With r2SCAN+U+rVV10, we obtain for Fe<sub>3</sub>(PO<sub>4</sub>)<sub>2</sub>·8H<sub>2</sub>O in #12 a rms displacement along one axis at 0 K (Fe) of 0.045 Å, a rms displacement along one axis at 0 K (H) of 0.137 Å, a rms displacement along one axis at 0 K (P) of 0.041 Å and a rms displacement along one axis at 0 K (O) of 0.064 Å. Calculations on Fe(SeO<sub>4</sub>)F in #15 with r2SCAN+U yield a nearest neighbours (Se–O) of 1.64 Å and a nearest neighbours (Fe–F) of 1.95 Å.